DFT (r2SCAN) predicts that the Mg–B complex (Mg_{Si}–B_{Si}) in 4H-SiC (4H polytype, charge -1, C1 symmetry, local vibrational mode: the 2nd highest of 3, in a phonon gap) (remark: the ground state's spin is unsure) has a squared amplitude of the normalised mass-weighted eigenvector on a C atom 1.76 Å from the defect B, larger of 2 such values of 0.39, a mode KE fraction on one C at 1.76 Å from defect B (lower of 2 values) of 0.20 and a mode kinetic energy fraction on the defect B of 0.11.

DFT (r2SCAN) gives the Si–Se complex (Si_{As}–Se_{As}) in zinc-blende GaAs in F-43m (charge 0, Cs symmetry, local vibrational mode: the 2nd highest of 3) a mode kinetic energy fraction on the defect Si of 0.79, a squared amplitude of the normalised mass-weighted eigenvector on a Ga atom 2.37 Å from the defect Si, larger of 2 such values of 0.10, a mode KE fraction on one Ga at 2.37 Å from defect Si (lower of 2 values) of 0.10 and an angle of the mode eigenvector to a ⟨110⟩ axis at the defect's silicon atom of 1 degrees.

DFT (r2SCAN) predicts that a Be dopant on an In site (Be_{In}) in bixbyite In2O3 in Ia-3 (charge -1, C1 symmetry, local vibrational mode: the highest of 3 found about its light atoms, mainly a stretch of O-Be) has a mode kinetic energy fraction on the defect Be of 0.68, a squared amplitude of the normalised mass-weighted eigenvector on one O atom at a distance of 1.60 Å from the defect Be of 0.20, a squared amplitude of the normalised mass-weighted eigenvector on one O atom at a distance of 1.62 Å from the defect Be of 0.04 and an angle of the mode eigenvector to a ⟨110⟩ axis at the defect's beryllium atom of 16 degrees.

DFT (r2SCAN) gives the N–P complex (N_{i}–P_{N}) in hexagonal GaN (charge +1, C1 symmetry, local vibrational mode: the 6th highest of 6 found about its light atoms, in a phonon gap) a mode kinetic energy fraction on the defect P of 0.50, a squared amplitude of the normalised mass-weighted eigenvector on one N atom at a distance of 1.74 Å from the defect P of 0.07, a fractional contribution to the mode kinetic energy from a Ga atom in the neighbourhood of the defect of 0.07, a kinetic energy distribution (KED) fraction for one gallium atom 2.67 Å from the defect's phosphorus of 0.06, a kinetic energy distribution (KED) fraction for one gallium atom 2.53 Å from the defect's phosphorus of 0.02 and an angle between the c axis and the displacement of the defect P atom of 72 degrees.

DFT (r2SCAN) predicts that Ca on Ga's site next to N on O's site in β-Ga2O3 in C2/m (charge +3, at a 6-fold site of Ga and a 3-fold site of O, C1 symmetry, local vibrational mode: the highest of 2) has a mode kinetic energy fraction on the defect N of 0.57, a squared amplitude of the normalised mass-weighted eigenvector on one O atom at a distance of 1.35 Å from the defect N of 0.26 and a squared amplitude of the normalised mass-weighted eigenvector on one O atom at a distance of 1.37 Å from the defect N of 0.16.

DFT (r2SCAN) gives the Re–N complex (Re_{W}–N_{Se}) in 2H-WSe2 (2H polytype, at the measured lattice, charge 0, Cs symmetry, local vibrational mode: the highest of 4) a mode kinetic energy fraction on the defect N of 0.96, a kinetic energy distribution (KED) fraction for one tungsten atom 2.01 Å from the defect's nitrogen of 0.02 and an angle between the c axis and the displacement of the defect N atom of 54 degrees.

DFT (r2SCAN) predicts that the Sn–Al complex (Sn_{Zn}–Al_{Zn}) in wurtzite ZnO (charge +1, Cs symmetry, local vibrational mode: the 3rd highest of 7) (remark: the structure may be metastable in r2SCAN) has a mode kinetic energy fraction on the defect Al of 0.37, a squared amplitude of the normalised mass-weighted eigenvector on one O atom at a distance of 1.79 Å from the defect Al of 0.28, a KE(O)/KE(mode) for O at 1.78 Å from defect Al (higher ratio of 2 such atoms) of 0.14, a fractional contribution to the mode's kinetic energy from the smaller contributor of 2 oxygen atoms 1.78 Å from the defect's aluminum of 0.11, a squared amplitude of the normalised mass-weighted eigenvector on one O atom at a distance of 1.76 Å from the defect Al of 0.05 and an angle between the c axis and the displacement of the defect Al atom of 68 degrees.

DFT (r2SCAN) predicts that the Si–Sc complex (Si_{Hf}–Sc_{Hf}) in o-HfO2 in Pca21 (charge -1, C1 symmetry, local vibrational mode: the 2nd highest of 2, mainly a stretch of O-Si) (remark: the structure may be metastable in r2SCAN; may lie within the host's longitudinal optical band) has a KE(O)/KE(mode) for O at 1.67 Å from defect Si (higher ratio of 2 such atoms) of 0.51, a fractional contribution to the mode's kinetic energy from the smaller contributor of 2 oxygen atoms 1.67 Å from the defect's silicon of 0.19, a mode kinetic energy fraction on the defect Si of 0.13 and a squared amplitude of the normalised mass-weighted eigenvector on one O atom at a distance of 1.71 Å from the defect Si of 0.05.